Computed values

## tetragonal Ni2PtCoFe2 (P4mm, #99), (110) surface plane, thickness t = 3.6 Å
r2SCAN meta-GGA results
workfunction: 4.81 eV

## tetragonal PtBaSi3 (I4mm, #107), (100) surface plane, thickness t = 11.0 Å
r2SCAN meta-GGA results
workfunction: 3.54 eV

## monoclinic Mo2V6Nb (C2/m, #12), (100) surface plane, thickness t = 9.1 Å
r2SCAN meta-GGA results
workfunction: 3.98 eV

## orthorhombic Mo11Ti (Cmmm, #65), (010) surface plane, thickness t = 13.2 Å
r2SCAN meta-GGA results
workfunction: 4.56 eV

## Au5Ag2Al (Pbam), (100) surface, 11.2 Å film
DFT (PBEsol) results
workfunction: 4.76 eV

## CuAgYLa, (110) surface slab, ~8 Å thick
DFT (PBEsol) results
workfunction: 3.16 eV

## rhombohedral Sc2GeTe (R3m, #160), (11-20) surface plane, thickness t = 7.9 Å
r2SCAN meta-GGA results
workfunction: 4.01 eV

## monoclinic Sn6In5 (C2/m, #12), (110) surface plane, thickness t = 16.2 Å
DFT-LDA results
workfunction: 4.34 eV

## Nb4B2SnS (P-6m2), (11-20) surface, 4.9 Å film
r2SCAN+SOC results
workfunction: 4.07 eV

## monoclinic Sn2Pt (P2_1/c, #14), (010) surface plane, thickness t = 9.9 Å
DFT (PBEsol) results
workfunction: 4.26 eV

## monoclinic Al2PdLa2 (C2/m, #12), (001) surface plane, thickness t = 9.2 Å
OFR2 results
remark: doubtful: the cells may differ in a second way, such as a distortion that only some of them made, so their differences needn't come from the stated change
workfunction: 2.85 eV

## hexagonal Al2Pd4YCa (P-6m2, #187), (11-20) surface plane, thickness t = 6.5 Å
mBEEF results
workfunction: 3.81 eV

## orthorhombic Al5CuPtSr (Imm2, #44), (010) surface plane, thickness t = 14.6 Å
r2SCAN+D3(BJ)-ATM+SOC results
workfunction: 3.88 eV

## tetragonal Al3NiRu2 (P4/mmm, #123), (110) surface plane, thickness t = 8.4 Å
r2SCAN meta-GGA results
workfunction: 4.84 eV

## TiSnSSe3, neutral Sn-on-Se antisite (site 4 of 6) in a sheet, 36-atom cell
r2SCAN meta-GGA results
remark: doubtful
workfunction: 5.31 eV

## Pd2Au3In2, (100) film, about 9 Å thick (on the ordered crystal's own axes), with Ag for the outermost Pd
DFT (PBEsol) results
workfunction: 4.36 eV

## tetragonal Ni5Ir4 (I4/mmm, #139), (110) surface plane, thickness t = 5.5 Å
r2SCAN meta-GGA results
workfunction: 5.19 eV

## tetragonal AgPdZr4 (P4/mmm, #123), (101) surface plane, thickness t = 12.6 Å
mBEEF results
workfunction: 3.22 eV

## rhombohedral RuTi4 (R-3m, #166), (10-10) surface plane, thickness t = 8.9 Å
HSE03 results
workfunction: 3.39 eV

## RuMoGe, (11-20) surface slab, roughly 8 angstroms thick, using the ordered phase's crystallographic axes
DFT (PBEsol) results
workfunction: 4.75 eV

## monoclinic Sn2Mg (C2/m, #12), (001) surface plane, thickness t = 8.6 Å
r2SCAN meta-GGA results
remark: doubtful
workfunction: 4.23 eV

## cubic CrMo (Fd-3m, #227), (311) surface plane, thickness t = 7.2 Å
r2SCAN meta-GGA results
workfunction: 3.98 eV

## hexagonal Sc8Te (P-62m, #189), (10-10) surface plane, thickness t = 21.7 Å
DFT (PBEsol) results
workfunction: 3.38 eV

## hexagonal GaNiZr (P-62m, #189), (10-10) surface plane, thickness t = 11.8 Å
DFT (PBEsol) results
workfunction: 3.86 eV

## WIr5Al4 (P4/mmm), (110) surface, 8.2 Å film
HSE06 hybrid DFT results
workfunction: 5.05 eV

## Ca3Sr4, (110) surface slab, t_film ≈ 10 Å, surface ∥ parent {110}_cubic, outermost Ca → Ba
r2SCAN meta-GGA results
workfunction: 2.60 eV

## monoclinic ordered Hf0.5Zr0.5Se1.5Te0.5 (C2/m, #12), two-dimensional crystal, 2-layer stack
DFT-LDA results
workfunction: 5.43 eV

## hexagonal Mg4Ca3 (P6_3/m, #176), (10-10) surface plane, thickness t = 8.1 Å
TM results
workfunction: 2.87 eV

## monoclinic lanthanum titanium trioxide (C2/m, #12), (001) surface plane, thickness t = 17.5 Å
MGGAC results
workfunction: 2.65 eV

## orthorhombic PdZrSb (Pnma, #62), (001) surface plane, thickness t = 4.0 Å
r2SCAN+SOC results
workfunction: 3.86 eV

## Y2InN (Cmcm), (001) surface, 4.8 Å film
TM results
workfunction: 2.99 eV

## Sc3Pd7 (C2/m), (100) surface, 7.0 Å film
WC results
workfunction: 3.38 eV